Q: What does r2SCAN on HSE06 geometries give for a vacancy of Zn in wurtzite ZnO (space group P63mc) (charge 0, spin 1, about Cs symmetry, nucleus: Zn with 4 O at 1.94 to 2.00 Å, 2.0 Å from the atom with the most spin, mean of 2 alike, the higher in isotropic coupling's size of 2 such)?
A: The ⁶⁷Zn electric quadrupole coupling e²qQ/h is 12.9 MHz and the net unpaired spin inside the atomic Voronoi polyhedron is 0.012 electrons.

Q: What does PBEsol on HSE06 geometries give for Os$_{\mathrm{Ga}}$ in monoclinic InGaZnO$_{4}$ (IGZO) (space group P2/m) (Ga and Zn ordered in rows, charge +3, spin 1, about Cs symmetry, nucleus: Zn with 4 O at 1.91 to 2.10 Å, 3.32 Å from the atom with the most spin, mean of 2 alike)?
A: The ⁶⁷Zn electric quadrupole coupling e²qQ/h is 19.1 MHz and the net unpaired spin inside the atomic Voronoi polyhedron is 0.009 electrons.